Calculated properties

1L-SnS on a CuZn(110) electrode was studied in r2SCAN+rVV10 with HSE06 band edges (remark: this method failed a lab check: a barrier's change between two contacts, against spectra), where its φBn equals 0.986 eV and its φBp equals 1.151 eV.
Within r2SCAN with HSE06 band edges, Yb on O-terminated diamond(110) (remark: this method failed its lab check) is found to have a φBn of 3.62 eV and a φBp of 1.68 eV.
ZrIr2 on top of c-BN(110) was studied in r2SCAN with HSE06 band edges (remark: this method failed its lab check), where its φBn equals 2.75 eV and its φBp equals 3.04 eV.
Within r2SCAN with HSE06 band edges, Pt3Pb on top of aluminum phosphide (001) (remark: this method failed its lab check) is found to have a φBn of 0.74 eV and a φBp of 1.52 eV.
Within r2SCAN+rVV10 with HSE06 band edges, a V3Sb(100) contact on cesium oxide (0001) (remark: this method failed a lab check: a barrier's change between two metals on one substrate) is found to have a φBn of 1.69 eV and a φBp of 0.58 eV.
an YGe(010) contact on xenon(110) was studied in r2SCAN+rVV10 with HSE06 band edges (remark: this method failed a lab check: a barrier's change between two metals on one substrate), where its φBn equals 0.84 eV and its φBp equals 6.13 eV.
Within r2SCAN with HSE06 band edges, palladium on top of aluminum phosphide (001) (remark: this method failed a lab check: a barrier's change between two contacts on one III–V crystal; this method failed a lab check: a barrier's change between two nitrides or other such compounds on Si or Ge) is found to have a φBn of 0.87 eV and a φBp of 1.39 eV.
Within r2SCAN with HSE06 band edges, tantalum disilicide on top of silicon(001), with Be segregation (remark: this method failed its lab check) is found to have a φBn of 0.50 eV and a φBp of 0.61 eV.
Hf4CuSi4 on top of aluminum antimonide (110) was studied in r2SCAN with HSE06 band edges (remark: this method failed its lab check), where its φBn equals 0.79 eV and its φBp equals 0.78 eV.
Within r2SCAN with HSE06 band edges, PtSn4 on top of aluminum arsenide (110) (remark: this method failed its lab check) is found to have a φBn of 1.00 eV and a φBp of 0.99 eV.
Within r2SCAN+rVV10 with HSE06 band edges, a ZrIr3(110) contact on boron phosphide (110) (remark: this method failed a lab check: a barrier's change between two metals on one substrate) is found to have a φBn of 1.33 eV and a φBp of 0.62 eV.
Within r2SCAN+rVV10 with HSE06 band edges, C2/m Ni3Sn4(100) on P63mc BeO(10-10) (remark: this method failed a lab check: a barrier's change between two metals on one substrate) is found to have a φBn of 4.84 eV and a φBp of 4.75 eV.
the a-Zr0.7Mg0.3O1.7–4H-SiC interface was studied in r2SCAN with hybrid band edges (remark: a learned potential made the glass; this method failed a lab check: barrier for electrons), where its electron barrier from 4H-SiC into Zr0.7Mg0.3O1.7 equals 0.309 eV.
C49-TiSi2 on top of silicon(111), with Te segregation was studied in r2SCAN with HSE06 band edges (remark: this method failed its lab check), where its φBn equals 0.36 eV and its φBp equals 0.76 eV.
Within r2SCAN+rVV10 with HSE06 band edges, P63/mmc Zr(0001) on I4mm BaSrTi2O6(100) [perovskite (110)] (remark: this method failed a lab check: a barrier's change between two metals on one substrate) is found to have a φBn of 0.04 eV and a φBp of 3.27 eV.
Within r2SCAN with HSE06 band edges, Nb on BAs(110) (remark: this method failed a lab check: a barrier's change between two contacts on one III–V crystal; this method failed a lab check: a barrier's change between two nitrides or other such compounds on Si or Ge) is found to have a φBn of 1.24 eV and a φBp of 0.52 eV.
1L-MoS2 on a titanium(10-11) electrode was studied in r2SCAN+rVV10 with HSE06 band edges (remark: the sheet didn't stay whole; this method failed a lab check: a barrier's change between two contacts, against spectra), where its φBn equals 0.991 eV and its φBp equals 1.087 eV.
Within r2SCAN+rVV10 with HSE06 band edges, nickel(111) bonded to A-type sesquioxide-type lanthanum oxide (0001) is found to have a φBn of 1.86 eV.
Within r2SCAN+rVV10 with HSE06 band edges, P63/mmc Sr(0001) on I4/mmm Sr4As2O(101) (remark: this method failed a lab check: a barrier's change between two metals on one substrate) is found to have a φBn of 0.01 eV and a φBp of 1.74 eV.
lutetium on top of In2AsP(001) was studied in r2SCAN with HSE06 band edges (remark: this method failed a lab check: a barrier's change between two contacts on one III–V crystal; this method failed a lab check: a barrier's change between two nitrides or other such compounds on Si or Ge), where its φBn equals -0.27 eV and its φBp equals 1.02 eV.
Within r2SCAN with HSE06 band edges, PtZn on top of α-Ga2O3(0001) (remark: this method failed its lab check) is found to have a φBn of 1.24 eV and a φBp of 3.39 eV.
iridium monosilicide on top of aluminum antimonide (110) was studied in r2SCAN with HSE06 band edges (remark: this method failed a lab check: a barrier's change between two contacts on one III–V crystal; this method failed a lab check: a barrier's change between two nitrides or other such compounds on Si or Ge), where its φBn equals 0.99 eV and its φBp equals 0.58 eV.
Within r2SCAN+rVV10 with HSE06 band edges, Pm-3m TbHg(110) on I-4 Cu2ZnSnS4(100) (remark: this method failed a lab check: a barrier's change between two metals on one substrate; 4f levels left out) is found to have a φBn of 0.32 eV and a φBp of 1.01 eV.
Within r2SCAN with hybrid band edges, the a-Si0.8Nb0.2O2.1–4H-SiC interface (remark: a learned potential made the glass; this method failed a lab check: barrier for electrons) is found to have an electron barrier from 4H-SiC into Si0.8Nb0.2O2.1 of 1.278 eV.
Within r2SCAN with HSE06 band edges, TiRe on GaSb(001) (remark: this method failed its lab check) is found to have a φBn of 0.66 eV and a φBp of -0.13 eV.
Within r2SCAN with hybrid band edges, the a-Hf0.6In0.4O1.8–gallium nitride interface (remark: a learned potential made the glass; this method failed a lab check: barrier for electrons) is found to have an electron barrier from GaN into Hf0.6In0.4O1.8 of 0.202 eV.
amorphous Ge0.6Mg0.4O1.37N0.15 on SiGe3 was studied in r2SCAN with hybrid band edges (remark: a learned potential made the glass; this method failed its lab check), where its electron barrier from SiGe3 into Ge0.6Mg0.4O1.37N0.15 equals 1.176 eV and its hole barrier from SiGe3 into Ge0.6Mg0.4O1.37N0.15 equals 3.507 eV.
WSi2 on Si(001), with segregated Ba was studied in r2SCAN with HSE06 band edges (remark: this method failed its lab check), where its φBn equals 0.36 eV and its φBp equals 0.76 eV.
1L-InSe on a ruthenium(10-11) electrode was studied in r2SCAN+rVV10 with HSE06 band edges (remark: the sheet didn't stay whole; this method failed a lab check: a barrier's change between two contacts, against spectra), where its φBn equals 1.02 eV and its φBp equals 1.392 eV.
vanadium disilicide on top of AlGaN2(000-1) was studied in r2SCAN with HSE06 band edges (remark: this method failed its lab check), where its φBn equals 0.76 eV and its φBp equals 3.42 eV.
a HfMo2(100) contact on Cu2HgGeS4(001) was studied in r2SCAN+rVV10 with HSE06 band edges (remark: this method failed a lab check: a barrier's change between two metals on one substrate), where its φBn equals 0.59 eV and its φBp equals 0.50 eV.
Within r2SCAN with HSE06 band edges, MgGa2 on top of In2AsP(110) (remark: this method failed its lab check) is found to have a φBn of 0.04 eV and a φBp of 0.71 eV.